Q: What does r2SCAN give for Sr7Y6SeF30 (R-3, rhombohedral)?
A: The elastic constant (C11) is 166 GPa, the elastic constant (C12) is 65.5 GPa, the elastic constant (C13) is 55.2 GPa, the elastic constant (C33) is 160 GPa, the elastic constant (C44) is 41.8 GPa and the elastic constant (C14) is -5.2 GPa.

Task: estimate the r2SCAN+rVV10 result for Ga2S3 (Cmc21, orthorhombic).
Answer: hole mass (along b) 0.59 m_e, hole mass (along a) 1.1 m_e and hole mass (along c) 3.0 m_e

Task: estimate the r2SCAN result for ScCrRh2 (P4/mmm, tetragonal).
Answer: resistivity times mean free path along worst axis 15.7 ×10⁻¹⁶ Ω m²

Q: What does r2SCAN shifted to the HSE06 gap give for YBi2O4Br (P4/mmm)?
A: The refractive index at long wavelengths is 2.27, the electronic permittivity is 5.15, the refractive index at 589 nm is 2.36, the birefringence at long wavelengths is 0.095, the birefringence at 589 nm is 0.100 and the onset of direct absorption at 1 per μm is 3.08 eV.

Task: estimate the r2SCAN result for Zr2PdCu3Al2 (P3m1, trigonal).
Answer: volume 16 Å³/atom

Q: What does r2SCAN give for ScNi7 (P-6m2, hexagonal)?
A: The site moments (Sc) is -0.13 μB.

Task: estimate the r2SCAN result for Pt5Ge (C2/m, monoclinic).
Answer: mean interband ε2 from 800 to 2500 nm 56

Task: estimate the HSE06 result for RaPaO3 (Pnma, orthorhombic).
Answer: computed band gap 1.8 eV

Q: What does r2SCAN give for La5RuSn3 (P63/mcm, hexagonal)?
A: The unscreened plasma energy of free electrons is 1.68 eV, the least unscreened plasma energy over polarisations is 1.31 eV, the lowest plasmon is 12.36 eV, the sunlight absorbed by an opaque piece is 48 %, the daylight through a 10 nm film is 27 % and the width of hyperbolic range is 0.00 eV.

Q: What does r2SCAN+rVV10 give for Nb3Se2S4 (P3m1, trigonal)?
A: The density is 4.90 g/cm³.

Q: What does r2SCAN+rVV10 give for K2NaCaCl5 (Cmc21, orthorhombic)?
A: The volume is 27 Å³/atom.

Task: estimate the r2SCAN result for SrRhInSn (R3m, rhombohedral).
Answer: states at the Fermi level 0.52 per eV per atom

Task: estimate the r2SCAN result for Ba3SrCa5 (P63/mcm, hexagonal).
Answer: mean Bader charge (Ba) 0.53 e, mean Bader charge (Sr) 0.76 e and mean Bader charge (Ca) -0.47 e

Q: What does r2SCAN give for YPdAuIn (F-43m, cubic)?
A: The electrons per atom (filled shells, In 5s) is 1.2, the band centre from the Fermi level (filled shells, In 5s) is -6.02 eV, the electrons per atom (filled shells, In 5p) is 2.4 and the band centre from the Fermi level (filled shells, In 5p) is -2.92 eV.

Q: What does r2SCAN give for EuIrIn4 (Cmcm, orthorhombic)?
A: The computed band gap with spin-orbit coupling is 0.00 eV.

Q: What does r2SCAN give for HfTi2Ni2Pd2As4 (Pm)?
A: The states at Fermi level with spin-orbit coupling is 0.20 per eV per atom.

Task: estimate the r2SCAN result for Fr2Tl3Pb (C2/c, monoclinic).
Answer: field gradient Vzz (Fr) 13.9 ×10²¹ V/m², field gradient's asymmetry (Fr) 0.22, field gradient Vzz (Pb) -21.0 ×10²¹ V/m² and field gradient's asymmetry (Pb) 0.43

Q: What does r2SCAN give for Sc2PtZn (P4/mmm, tetragonal)?
A: The volume is 18 Å³/atom.

Task: estimate the r2SCAN result for Mo3B (Cmcm, orthorhombic).
Answer: permittivity at 633 nm (ε1) 4.2 and permittivity at 633 nm (ε2) 34

Task: estimate the r2SCAN+rVV10 result for K2LiPS4 (Fddd, orthorhombic).
Answer: mean electron mass 1.60 m_e

Q: What does r2SCAN give for CoNi4Rh4 (I4/mmm, tetragonal)?
A: The mean Bader charge (Co) is 0.36 e, the mean Bader charge (Ni) is 0.12 e and the mean Bader charge (Rh) is -0.21 e.

Q: What does r2SCAN give for MgTa2Rh3Sb3 (Cc, monoclinic)?
A: The volume is 20 Å³/atom.

Task: estimate the HSE06 result for Tutton salt Tl2Mn(SeO4)2·6H2O.
Answer: sizes of the largest moments within atomic spheres (Mn) 4.28 μB

Task: estimate the r2SCAN+U result for Na3Ca2UO6 (C2/m, monoclinic).
Answer: electron mass (at 2° from the normal to the ab plane) 9.7 m_e, electron mass (at 2° from a) 11 m_e and electron mass (along b) 11 m_e

Task: estimate the r2SCAN result for Sr2MgPd4Zn3 (P-4m2, tetragonal).
Answer: permittivity at 633 nm (ε1) -12 and permittivity at 633 nm (ε2) 13

Q: What does r2SCAN give for Rb2KCuF6 (I4/m, tetragonal)?
A: The electrons per atom (filled shells, F 2p) is 5.7 and the band centre from the valence band top (filled shells, F 2p) is -1.61 eV.

Q: What does r2SCAN give for HfPd9In2 (P4/mmm, tetragonal)?
A: The absorption of a small sphere in water (400 to 700 nm) is 13 μm²/μm³ and the absorption of a small sphere in water (700 to 1350 nm) is 4.6 μm²/μm³.

Task: estimate the r2SCAN result for TaNbMo3 (C2/m).
Answer: width of hyperbolic range 0.00 eV and mean interband ε2 from 800 to 2500 nm 44

Q: What does r2SCAN+rVV10 give for the Mössbauer signal from 99Ru nuclei in ordered RuTe1.5Se0.5 (Pm, monoclinic)?
A: The mean isomer shift against Ru metal is -0.51 mm/s.

Task: estimate the r2SCAN result for BaPd6Al12 (R-3m, rhombohedral).
Answer: nearest neighbours (Pd–Al) 2.51 Å and nearest neighbours (Ba–Al) 3.36 Å

Q: What does HSE06 give for K3Pb2US6 (C2/m, monoclinic)?
A: The computed band gap is 2.2 eV.

Q: What does r2SCAN+rVV10 give for RbLaPuBr6 (P-31c, trigonal)?
A: The volume is 40 Å³/atom.